DFT results

Formula	Space group	System	Functional	Result
W3Ru	Pm-3n	Zr substituting for W, 1 in 24	r2SCAN	energy of substitution -0.21 eV
monoclinic CoCu₇ (010) surface	P2₁/m, no. 11	3.7 Å thick film	r2SCAN	magnetic moment 0.23 μB per atom
hexagonal MgCdZnSe₃ (101̄0) surface	P6₃mc, no. 186	3.6 Å thick film	r2SCAN+D3(BJ)	conduction band minimum below the vacuum level 3.23 eV
monoclinic Ag₅Cu (010) surface	Cm, no. 8	7.1 Å thick film	HSE06	workfunction 4.07 eV
rhombohedral Ta₅V₂C₇	R3̄m, no. 166	nitrogen substitutional on carbon (site 3 of 4), 14.3% N-doped	BEEF-vdW	DOS near EF (about ±0.4 eV) 0.441 states/eV per atom
La₃Ti₂N₆	-	thin (101)-oriented layer, thickness ≈ 8 Å, indices referred to the ordered cell, Cr substituted for the outermost Ti	r2SCAN	calculated VBM–CBM gap 0.16 eV
Ir4InSe8	I-4m2	Ru substituting for Ir, 1 in 8	r2SCAN	unit cell dimension c 10.86 Å; average distance from the dopant site to its 6 nearest neighbors 2.533 Å; lattice volume change on a per-atom basis -1.071 %
rhombohedral NiGeO₃ (0001) surface	R3̄, no. 148	9.1 Å thick film	HSE06	calculated VBM–CBM gap 4.34 eV